Computed values

1. LiSi₆N₄ (#9): HSE06 calculated least direct gap 2.42 eV
2. Cu₂AlBS₄ (#82): HSE06 calculated least direct gap 3.02 eV, density 3.72 g/cm³, energy above competing phases 12 meV/atom
3. GaReO5 (Pnma): r2SCAN calculated least direct gap 3.11 eV
4. BeAl₂ThN₄ (#121): HSE06 calculated least direct gap 3.09 eV, calculated band gap with spin-orbit coupling 2.56 eV
5. LiVMoO₆ (#8): HSE06 calculated least direct gap 4.21 eV
6. KScSe₂ (#166): r2SCAN calculated least direct gap 2.36 eV
7. Sr₇Mg₅Si₈O₂₈ (#1): HSE06 calculated least direct gap 6.07 eV
8. ordered In₀.₂₅Al₀.₇₅N (#31): HSE06 calculated least direct gap 3.93 eV, calculated band gap with spin-orbit coupling 3.93 eV